Computed values

Q: What does LDA (VWN) give for substitutional bismuth on the sulfur site (next to 3 Mo) in WMo3S4Te4 [P-6m2] (1 in 16) (remark: doubtful)?
A: The net spin magnetic moment per cell is 0.000 μ_B and the largest single-site spin moment (m_max) is 0.000 μ_B.

Task: estimate the LDA result for a neutral phosphorus vacancy (site 3 of 3) in Ga7AlP6As2 [Cmm2] (32-atom cell) (remark: doubtful).
Answer: net spin magnetic moment per cell 0.000 μ_B and largest single-site spin moment (m_max) 0.000 μ_B

Task: estimate the r²SCAN+D4 result for a neutral arsenic vacancy (site 1 of 2) in K2As3 [Fmmm] (30-atom cell).
Answer: net spin magnetic moment per cell 1 μ_B and largest single-site spin moment (m_max) 0.155 μ_B

Task: estimate the PBEsol+SOC result for a neutral potassium vacancy in K2Li2PbO4 [C2/m] (27-atom cell).
Answer: net spin magnetic moment per cell 1 μ_B, largest single-site spin moment (m_max) 0.328 μ_B and largest orbital moment magnitude on any atom 0.002 μ_B

Q: What does r²SCAN+rVV10 give for Hf substituting for Ta in Ta2W2O11 [R-3m] (1 in 4)?
A: The net spin magnetic moment per cell is 1 μ_B and the largest single-site spin moment (m_max) is 0.267 μ_B.

Q: What does N12 give for neutral antisite calcium on the copper sublattice in quadruple perovskite CaCu3Mn4O12 (40-atom cell)?
A: The net spin magnetic moment per cell is 19 μ_B and the largest single-site spin moment (m_max) is 2.427 μ_B.

Q: What does MS1 give for substitutional chlorine on the selenium site in Sr2Mn2OSe2F2 [I4/mmm] (1 in 8) (remark: doubtful)?
A: The net spin magnetic moment per cell is 0.004 μ_B and the largest single-site spin moment (m_max) is 4.301 μ_B.

Task: estimate the r²SCAN result for substitutional nitrogen on the oxygen site in Cs2PuO2Cl4 (dicesium plutonyl tetrachloride) [C2/m] (25% N).
Answer: net spin magnetic moment per cell 3 μ_B and largest single-site spin moment (m_max) 2.279 μ_B

Task: estimate the LDA result for P substituting for Se in Hf2SnS4Se2 [P-3m1] (1 in 8) (remark: doubtful).
Answer: net spin magnetic moment per cell 0.431 μ_B and largest single-site spin moment (m_max) 0.108 μ_B

Q: What does r²SCAN give for a neutral Sb interstitial in Ra2MgSb2 [Ibam] (30-atom cell)?
A: The net spin magnetic moment per cell is 1 μ_B and the largest single-site spin moment (m_max) is 0.333 μ_B.

Task: estimate the HSE06 result for In substituting for Cu in MgMnCu2S4 [I-42m] (1 in 8).
Answer: net spin magnetic moment per cell 14 μ_B and largest single-site spin moment (m_max) 3.936 μ_B

Task: estimate the PBEsol result for Mn substituting for Sc (site 1 of 3) in Sc5IrZn4 [P4/mmm] (1 in 20) (remark: doubtful).
Answer: net spin magnetic moment per cell 3.243 μ_B

Q: What does EV93 give for a neutral Sn vacancy in Li2CoSnS4 [Pc] (32-atom cell)?
A: The net spin magnetic moment per cell is 16.01 μ_B and the largest single-site spin moment (m_max) is 2.525 μ_B.

Task: estimate the r²SCAN result for a neutral native oxygen interstitial in Cd6SnO8 [Fm-3m] (30-atom cell).
Answer: net spin magnetic moment per cell 0.000 μ_B and largest single-site spin moment (m_max) 0.000 μ_B

Task: estimate the HSE06 result for a neutral arsenic vacancy (site 5 of 7) in In4Al4PAs7 [R3m] (48-atom cell) (remark: doubtful).
Answer: net spin magnetic moment per cell 0.500 μ_B and largest single-site spin moment (m_max) 0.075 μ_B

Q: What does AM05 give for substitutional niobium on the indium site in CdIn2O4 (cadmium indium oxide) [I41/amd] (1 in 8) (remark: doubtful: the moment doesn't fit the electron count, so bands are partly filled on this k-mesh)?
A: The net spin magnetic moment per cell is 0.776 μ_B and the largest single-site spin moment (m_max) is 0.536 μ_B.